[r2SCAN] BaFe₂Al₉ [P6/mmm]: heat of formation = -0.27 eV per atom
[r2SCAN] HoAuSi [P6₃mc]: heat of formation = -0.90 eV per atom
[r2SCAN] lead hafnium oxide [I4/m]: heat of formation = -2.69 eV per atom
[r2SCAN] Mg2ScSbO6 [R3]: heat of formation = -2.75 eV per atom
[r2SCAN] PdGa₅ [I4/mcm]: heat of formation = -0.22 eV per atom
[r2SCAN] Sr₃O(CO₄) [Pnma]: heat of formation = -2.62 eV per atom
[BEEF-vdW] PrHoAl₄ [P6/mmm]: heat of formation = -0.49 eV per atom
[r2SCAN+rVV10] Tl₂SnF₆ [P-3m1]: heat of formation = -2.49 eV per atom
[r2SCAN] Y2Rh3Ge [R-3m]: heat of formation = -0.93 eV per atom
[r2SCAN] lutetium sesquisulfide [Pnma]: heat of formation = -2.27 eV per atom
[HSE06] LaGaBr₆ [P2]: heat of formation = -1.54 eV per atom
[r2SCAN+rVV10] CsTi₃Bi₅ [P6/mmm]: heat of formation = -0.39 eV per atom
[r2SCAN+rVV10] Tl₈Sm₇InSe₁₆ [P2/m], spin-unpolarized: heat of formation = -1.46 eV per atom
[r2SCAN+rVV10] Be₃Ga₇AlI₁₆ [P1]: heat of formation = -0.46 eV per atom
[r2SCAN] CsCo₃O₆ [P-31m]: heat of formation = -1.38 eV per atom
[r2SCAN+rVV10] BaLa₄Pt₄Au [Cmcm]: heat of formation = -1.11 eV per atom